Task: estimate the r²SCAN result for the 11 O atoms (those within 4 Å of the defect) at interstitial H (charge -1; as H on metal; nearest metals Zn at 1.6 Å, In at 2.1 Å, Zn at 2.1 Å, Ga at 3.0 Å and In at 3.2 Å) in amorphous InGaZnO4 of low density (4.75 g/cm³) (remark: not checked against measurements; a learned potential made the glass; usually not the lowest form at this charge; without the cell's charged background, about 0.2 eV higher per unit of positive charge).
Answer: mean initial-state O 1s binding-energy shift (relative to the same atoms without the defect) -0.19 eV